Computed values

| Crystal | Theory | Remark | Result |
|---|---|---|---|
| η′-Cu6Sn5 (001)/cubic CoSi2 (110) stack, fit 2 | r²SCAN+rVV10 | - | ideal work of separation 2.25 J m-2; closest atomic contact across the interface 2.24 Å; work function of Cu6Sn5 minus that of CoSi2 -0.529 eV |
| δ-Ni2Si (001)/monoclinic BaBiO3 (111) stack | r²SCAN+rVV10 | this method failed a lab check: work of separation | ideal work of separation 3.17 J m-2 |
| hexagonal Ti5Si3 (10-10)/orthorhombic ZrSi (001) stack | r²SCAN+rVV10 | - | ideal work of separation 3.28 J m-2; closest atomic contact across the interface 2.44 Å; work function of Ti5Si3 minus that of ZrSi 0.187 eV |
| tetragonal Cu2WS4 (001)/cubic Ge (110) stack, fit 3 | r²SCAN+rVV10 | - | ideal work of separation 0.288 J m-2; closest atomic contact across the interface 2.48 Å; interfacial dipole 0.284 eV |
| hexagonal Hf (0001)/palmierite-type Ba3V2O8 (0001) stack | r²SCAN+rVV10 | this method failed a lab check: work of separation | ideal work of separation 1.15 J m-2 |
| hexagonal Ti2AlC (0001)/orthorhombic SrSi6N8 (010) stack | r²SCAN+rVV10 | this method failed a lab check: work of separation | ideal work of separation 3.85 J m-2 |
| trigonal MgO2H2 (0001)/hexagonal GaS (0001) stack | r²SCAN+rVV10 | - | ideal work of separation 0.228 J m-2; closest atomic contact across the interface 2.42 Å; interfacial dipole -0.103 eV |
| hexagonal C (0001)/orthorhombic YF3 (010) stack | r²SCAN+rVV10 | this method failed a lab check: work of separation | ideal work of separation 0.272 J m-2 |
| I4/mcm CuAl2(211) on I41/amd SrCu2O2(100) | r²SCAN+rVV10 | this method failed a lab check: work of separation | ideal work of separation 2.18 J m-2 |
| tetragonal MgF2 (101)/orthorhombic PbO (100) stack | r²SCAN+rVV10 | - | ideal work of separation 0.271 J m-2; closest atomic contact across the interface 3.16 Å; interfacial dipole -0.0542 eV |
| cubic CaTe (100)/anti-Ruddlesden-Popper Ca4P2O (001) stack | r²SCAN+rVV10 | - | ideal work of separation 1.11 J m-2; closest atomic contact across the interface 2.98 Å; interfacial dipole 1.01 eV |
| P63/mmc Re(10-10) on C2/c SrAl4O7(100) | r²SCAN+rVV10 | this method failed a lab check: work of separation | ideal work of separation 1.50 J m-2 |